First-principles data

We ran r2SCAN on the Fe_C defect in 3C-SiC [F-43m, No. 216] (spin-1/2 defect with net charge +1, off-site Fe in a vacancy-interstitial-type geometry) and found that its Fe–Si distance for the 2 nearest Si atoms among the neighbors of Fe and of its initial site is 2.10 Å, its Fe–Si stretching force constant for the 2 nearest Si atoms among the neighbors of Fe and of its initial site is 14.9 eV/Å², its interatomic distance from Fe to its 3rd nearest Si among the neighbours of Fe and of its original site is 2.12 Å, its radial force constant for the 3rd shortest Fe–Si contact (counting Si atoms neighbouring Fe or its unrelaxed site) is 12.8 eV/Å², its Fe–C distance for the 2 nearest C atoms among the neighbors of Fe and of its initial site is 2.21 Å and its Fe–C stretching force constant for the 2 nearest C atoms among the neighbors of Fe and of its initial site is 3.4 eV/Å².